Calculated properties

| Formula | Symmetry | Case | Theory | Remark | Result |
|---|---|---|---|---|---|
| FeNa4O3 | Cc | neutral sodium monovacancy (VNa) (site 1 of 4), 32-atom host supercell | GGA-PBEsol | - | net μ_spin per cell 15 Bohr magnetons; maximum spin magnetic moment on a single atom 3.118 Bohr magnetons |
| Al7Cu2Co5 | P4/mmm | cobalt-site iridium (IrCo) (site 2 of 3), Ir doping level: 20% | GGA-PBEsol | - | net μ_spin per cell 0.076 Bohr magnetons; maximum spin magnetic moment on a single atom 0.210 Bohr magnetons |
| HgB2C8N8 | P-3m1 | neutral boron monovacancy (VB), 38-atom host supercell | rVV10 | - | net μ_spin per cell 1 Bohr magnetons; maximum spin magnetic moment on a single atom 0.509 Bohr magnetons |
| RbFeSe2 | C2/c | neutral Se vacancy, 32-atom cell | r2SCAN+rVV10 | - | net μ_spin per cell 0.000 Bohr magnetons; maximum spin magnetic moment on a single atom 3.449 Bohr magnetons |
| CsCOF3 (cesium trifluoromethanolate) | P21/c | oxygen-site nitrogen (NO), 1 out of 4 | HLE17 | - | net μ_spin per cell 1.012 Bohr magnetons; maximum spin magnetic moment on a single atom 0.652 Bohr magnetons |
| wurtzite-derived magnesium germanium nitride | - | magnesium-site tungsten (WMg), 1 out of 8 | PBEsol+U | - | net μ_spin per cell 1.999 Bohr magnetons |
| Ru2CaBa3O9 | P-3m1 | - | GGA-PBEsol | - | net μ_spin per cell 0.000 Bohr magnetons; maximum spin magnetic moment on a single atom 0.000 Bohr magnetons |
| Al4CN2O | I-42m | neutral nitrogen monovacancy (VN), 40-atom host supercell | LDA | doubtful | net μ_spin per cell 0.250 Bohr magnetons; maximum spin magnetic moment on a single atom 0.043 Bohr magnetons |
| Li2Cr9Si16 | C2 | middle impurity pair | r²SCAN | - | net μ_spin per cell 6 Bohr magnetons; maximum spin magnetic moment on a single atom 0.834 Bohr magnetons; pair association energy (negative favors association) 0.170 eV |
| Al7GaN4P4 | Cm | neutral nitrogen monovacancy (VN) (site 1 of 4), 48-atom host supercell | PBEsol0 | doubtful: the moment doesn't fit the electron count, so bands are partly filled on this k-mesh | net μ_spin per cell 2 Bohr magnetons; maximum spin magnetic moment on a single atom 0.091 Bohr magnetons |
| LiCu3MnS4 | P-43m | neutral Cu-on-Mn antisite, 36-atom cell | OFR2 | - | net μ_spin per cell 6.215 Bohr magnetons; maximum spin magnetic moment on a single atom 2.612 Bohr magnetons |
| Zn3MgO4 | I4/mmm | neutral magnesium monovacancy (VMg), 40-atom host supercell | LDA | doubtful | net μ_spin per cell 0.000 Bohr magnetons |
| wolframite-type magnesium molybdate | P2/c | molybdenum-site zirconium (ZrMo), Zr doping level: 12.5% | HLE17 | - | net μ_spin per cell 1.97 Bohr magnetons; maximum spin magnetic moment on a single atom 0.441 Bohr magnetons |
| GaInN2 | Cc | indium-site cadmium (CdIn) (site 1 of 2), 1 out of 12 | r2SCAN+D4 | doubtful: the moment doesn't fit the electron count, so bands are partly filled on this k-mesh | net μ_spin per cell 0.574 Bohr magnetons; maximum spin magnetic moment on a single atom 0.131 Bohr magnetons |
| Cs2GeBr6 | Fm-3m | neutral Br-on-Ge antisite, 36-atom cell | GGA-PBEsol | - | net μ_spin per cell 1 Bohr magnetons; maximum spin magnetic moment on a single atom 0.321 Bohr magnetons |
| SnCs2Cl3Br | I4mm | tin-site antimony (SbSn), 1 out of 5 | r²SCAN | - | net μ_spin per cell 1 Bohr magnetons; maximum spin magnetic moment on a single atom 0.369 Bohr magnetons |
| Hg3AsS4Br | P63mc | mercury-site copper (CuHg), 1 out of 12 | r²SCAN | - | net μ_spin per cell 1 Bohr magnetons; maximum spin magnetic moment on a single atom 0.392 Bohr magnetons |
| Bi2Se3O10 | C2/c | bismuth-site lead (PbBi), 1 out of 4 | optB86b-vdW | - | net μ_spin per cell 1 Bohr magnetons; maximum spin magnetic moment on a single atom 0.244 Bohr magnetons |
| NiTe2V2O10 | P-1 | neutral oxygen monovacancy (v_{O}) (next to 1 Ni and 2 Te), 30-atom host supercell | r²SCAN | - | net μ_spin per cell 4 Bohr magnetons; maximum spin magnetic moment on a single atom 1.644 Bohr magnetons |
| Li2SrSe2 | P-3m1 | neutral Sr interstitial, 30-atom cell | HSE | doubtful | net μ_spin per cell 0.500 Bohr magnetons; maximum spin magnetic moment on a single atom 0.012 Bohr magnetons |
| AcOH | R-3m | oxygen-site nitrogen (NO), 1 out of 8 | GGA-PBEsol | - | net μ_spin per cell 1 Bohr magnetons; maximum spin magnetic moment on a single atom 0.595 Bohr magnetons |
| Ti2LaKO6 | Imm2 | lanthanum-site barium (BaLa), 1 out of 4 | optB86b-vdW | doubtful: the moment doesn't fit the electron count, so bands are partly filled on this k-mesh | net μ_spin per cell 0.628 Bohr magnetons; maximum spin magnetic moment on a single atom 0.032 Bohr magnetons |
| MnAuCs2Br6 | I4/mmm | neutral gold-on-cesium antisite (AuCs), 30-atom host supercell | r2SCAN+rVV10 | - | net μ_spin per cell 12 Bohr magnetons; maximum spin magnetic moment on a single atom 4.010 Bohr magnetons |
| AlCoF6 | R-3 | aluminum-site mercury (HgAl), 1 out of 4 | GGA-PBEsol | doubtful: the smearing may have much effect on the result | net μ_spin per cell 16.88 Bohr magnetons |